Computed values

Compound, Space group, Method, Formation energy per atom [eV/atom]
RbSb2(C2O4)F5, P212121, DFT-r2SCAN, -1.99
VMnRu2, Fm-3m, DFT-r2SCAN, -0.29
YAlSe3, Pm, r2SCAN+rVV10, -1.57
CsKPdBr4, Pmmm, r2SCAN+rVV10, -1.34